Simulation summary

When Si: the Si(001) surface with 3 Cl added and 2 Si removed, structure d80712 is calculated with PBEsol, the energy relative to the starting structure is 0.05 eV.